Computed values

SiC (space group P3m1) by r²SCAN+rVV10 → density of states within about 0.2 eV of the Fermi level 0.233 states/eV per atom
alpha-GeS by r²SCAN+rVV10 → calculated band gap 1.31 eV [experiment: band gap = 1.6 eV]
CaFeF4 (space group I4/mcm, #140), ε_biax = -2.4% in the (001) plane by MACE-MPA-0 (machine-learned potential) → energy relative to the unstrained cell 6.599 meV/atom, mean in-plane stress, positive in tension -3.502 GPa
MoReS4 (space group P-6m2), at 4 GPa by PBE+D3(BJ) → volume 16.0 Å³/atom
Cr3O (space group P-31c, #163), uniaxial [0001] strain of +1.2% by PBEsol (remark: doubtful) → uniaxial stress, positive in tension 2.107 GPa
ordered Hf0.5Zr0.5O2 (space group P-4m2, #115), uniaxial [110] strain of +0.8% by GW (G0W0@PBE) → calculated smallest direct gap 5.923 eV
Co6ZrVGe5 (space group P-6m2, #187) by PBEsol → density of states within about 0.4 eV of the Fermi level 0.786 states/eV per atom
Hf4ZrN5 (space group R-3m), -1.5% biaxial strain in the (0001) plane by revTPSS → density of states within about 0.2 eV of the Fermi level 0.307 states/eV per atom
HfZrSiGe (space group Pmm2) by PBE → density of states within about 0.2 eV of the Fermi level 0.417 states/eV per atom
ceria (CeO2) by r2SCAN → lattice constant a 5.435 Å, density 7.121 g/cm³, mean distance to the nearest neighbour 2.353 Å [experiment: a = 5.41 Å (fluorite, X-ray diffraction), density = 7.3 g/cm³ (cubic)]
cubic Laves phase LuAl2 (space group Fd-3m), +1.5% biaxial strain in the (001) plane, other dimensions held by PBEsol → density of states within about 0.2 eV of the Fermi level 0.594 states/eV per atom
HfTiVN3 (space group P-3m1, #164), P-3m1 chemical order, 33% hetero-pairs by PBE (remark: doubtful: it includes the strain energy of another functional's geometry) → formation energy -1.65 eV/atom